Calculated properties

compound & space group & case & method & remark & result & experiment \\
\hline
W5Al & C2/m & - & GGA-PBEsol & - & N(E) within ~0.2 eV of E_F 0.534 states/eV per atom; G_Hill 127.7 GPa; Hill Young's modulus E_H 331.4 GPa; Poisson's ratio (Voigt–Reuss–Hill average) 0.297; longitudinal wave velocity of the polycrystalline aggregate 5.122 km s⁻¹; polycrystalline shear wave velocity 2.750 km s⁻¹ & - \\
Al & R-3m & - & GGA-PBEsol & - & N(E) within ~0.2 eV of E_F 0.418 states/eV per atom; average Fermi velocity 12.38 10⁵ m/s; G_Hill 27.00 GPa; Hill Young's modulus E_H 72.88 GPa; elastic tensor component C11 126.7 GPa; elastic tensor component C12 61.54 GPa & Al (Fm-3m): shear modulus 27 GPa (291 K), Young's modulus 69 GPa (293 K) \\
NbCs2I6 & Fm-3m & +2.4% biaxial strain in the (110) plane, other dimensions held & GGA-PBEsol & doubtful: a missing or small moment may come from starting with too little spin, or none & N(E) within ~0.2 eV of E_F 1.046 states/eV per atom & - \\
Pd2LaCaAs2 & P-3m1 & - & WC & - & N(E) within ~0.2 eV of E_F 0.311 states/eV per atom & - \\
Mg4Pt2Ag & R-3m & -2.4% biaxial strain in the (0001) plane, other dimensions held & SCAN & - & N(E) within ~0.2 eV of E_F 0.341 states/eV per atom & - \\
Al4CoRu3La2 & P-4m2 & on the lattice of La2Ru3CoGa4 & HSE12s & - & N(E) within ~0.2 eV of E_F 0.381 states/eV per atom & - \\
NbTaHf & P3m1 & - & DFT-LDA & - & N(E) within ~0.2 eV of E_F 1.282 states/eV per atom; average Fermi velocity 3.053 10⁵ m/s & - \\
GaMnNbC & P-6m2 & - & r²SCAN & - & N(E) within ~0.2 eV of E_F 0.526 states/eV per atom; spin polarization around the Fermi energy 11.59 %; highest spin magnetic moment among all atomic sites 1.871 μ_B & - \\
MgTiPt6 & P4/mmm & - & HSE & - & N(E) within ~0.2 eV of E_F 0.473 states/eV per atom & - \\
Sn2Pt5Sc & I4/mmm & - & GGA-PBEsol & - & N(E) within ~0.2 eV of E_F 0.461 states/eV per atom & - \\
InPd7 & I4/mmm & at 5 GPa & LDA (VWN) & - & N(E) within ~0.2 eV of E_F 1.272 states/eV per atom & - \\
InAlGaPdIr2Ta3 & Pm & +1.5% uniaxial strain along [001], other dimensions held & r²SCAN & - & N(E) within ~0.2 eV of E_F 0.433 states/eV per atom; E_strain 3.470 meV/atom; uniaxial stress σ (positive in tension) 4.619 GPa & - \\
PdPt3In4 & Im-3m & -0.75% uniaxial strain along [110] & SCAN+rVV10 & - & N(E) within ~0.2 eV of E_F 0.316 states/eV per atom & - \\
MgCoCuZn & Pmmm & on the lattice of MgRhCuZn & r²SCAN & - & N(E) within ~0.2 eV of E_F 0.274 states/eV per atom; average Fermi velocity 7.393 10⁵ m/s; spin polarization around the Fermi energy 8.91 %; highest spin magnetic moment among all atomic sites 1.770 μ_B & - \\
CuSnSb2 & I-42d & - & GGA-PBEsol & - & N(E) within ~0.2 eV of E_F 0.500 states/eV per atom; G_Hill 8.17 GPa; Hill Young's modulus E_H 23.35 GPa; elastic tensor component C11 59.82 GPa; elastic tensor component C12 53.87 GPa; elastic tensor component C13 50.16 GPa & - \\
Ir2MnSi & Fm-3m & - & HSE & - & N(E) within ~0.2 eV of E_F 0.238 states/eV per atom; spin polarization around the Fermi energy 99.72 %; highest spin magnetic moment among all atomic sites 4.050 μ_B & - \\